Simulation summary

A recoiling Al atom in Al2O3 (corundum structure, bonded to 6 O, 190-atom cell at 0 K, kicked about 3° off the line of one of its bonds, away from that neighbour, 14° from pointing at a bonded neighbour, 61° from the c axis, on a line that passes 0.5 Å from the O atom 1.9 Å ahead, one trajectory after a recoil of 29.7 eV) was studied in RPBE on r2SCAN geometries (remark: not checked against measurements), where its max. PE over trajectory frames (perfect lattice taken as zero) equals 23.20 eV.
Within HSE06 on r2SCAN geometries, the Si primary knock-on atom (PKA) in silicon (Fd-3m, cubic) (single 15.7 eV recoil along [0.03 -1 0.37] in a 144-atom cell at 0 K, 4-fold Si coordination, launched 43° from the vector to a bonded neighbour, initial line of flight passing 1.2 Å from the Si atom 4.3 Å ahead) (remark: not checked against measurements) is found to have a max. PE over trajectory frames (perfect lattice taken as zero) of 13.96 eV.
Within r2SCAN molecular dynamics, the O primary knock-on atom (PKA) in hafnium dioxide (monoclinic baddeleyite structure, axes a < b < c, β = 99°, bonded to 4 Hf, 192-atom cell at 0 K, kicked along [1 0.07 0.37], 61° from pointing at a bonded neighbour, on a line that passes 0.9 Å from the O atom 2.8 Å ahead, one trajectory after a recoil of 27.1 eV) is found to have a ΔE_pot at 2.49 fs (relative to the pristine crystal) of 1.02 eV, a ΔE_pot at 3.74 fs (relative to the pristine crystal) of 2.12 eV, a ΔE_pot at 5.64 fs (relative to the pristine crystal) of 4.37 eV, a ΔE_pot at 8.29 fs (relative to the pristine crystal) of 8.36 eV, a ΔE_pot at 12.77 fs (relative to the pristine crystal) of 12.67 eV and a ΔE_pot at 19.17 fs (relative to the pristine crystal) of 20.52 eV.
Within RPBE on r2SCAN geometries, the O primary knock-on atom (PKA) in silicon dioxide (alpha-quartz phase, 2 bonds to silicon, simulation cell of 180 atoms at 0 K, initial velocity roughly 3° from straight away from a bond partner, 43° from head-on to a bonded neighbour and 109° from c, Si atom 1.2 Å forward along the launch line and 1.1 Å off it, one run with recoil energy 18.8 eV) (remark: not checked against measurements) is found to have a max. PE over trajectory frames (perfect lattice taken as zero) of 13.77 eV.
Within r2SCAN molecular dynamics, the Si primary knock-on atom (PKA) in ordered Si0.5Ge0.5 (F-43m, cubic) (11.9 eV PKA bonded to 4 Ge, 144-atom supercell, 0 K, recoil along [-1 1 0.2], 43° from the direction to a bonded neighbor, impact parameter 0.5 Å relative to the Si atom 3.9 Å ahead, single trajectory) is found to have a ΔE_pot at 3.75 fs (relative to the pristine crystal) of 0.68 eV, a ΔE_pot at 5.03 fs (relative to the pristine crystal) of 1.17 eV, a ΔE_pot at 7.69 fs (relative to the pristine crystal) of 2.45 eV, a ΔE_pot at 12.07 fs (relative to the pristine crystal) of 4.23 eV, a ΔE_pot at 16.92 fs (relative to the pristine crystal) of 4.35 eV and a ΔE_pot at 25.26 fs (relative to the pristine crystal) of 4.41 eV.
The N primary knock-on atom (PKA) in silicon nitride (β-Si3N4 structure, PKA off the threefold axes with 3 Si neighbors, 182-atom supercell, 0 K, recoil direction [0.1 -0.05 -0.05 1], 38° from the direction to a bonded neighbor, impact parameter 1.1 Å with the Si atom 1.4 Å ahead, single trajectory, PKA energy 20.6 eV) was studied in r2SCAN (remark: not checked against measurements), where its max. PE over trajectory frames (perfect lattice taken as zero) equals 17.86 eV.